Computed values

At the GGA-PBEsol level, Mg3GeN3 (space group R-3) shows a directional harmonic mean hole mass ⟨1/mh*⟩⁻¹ of 1.111 m_e, a Hill shear modulus of 57.87 GPa, an E_VRH of 135.2 GPa, an elastic modulus C11 of 182.6 GPa and an elastic modulus C12 of 34.32 GPa.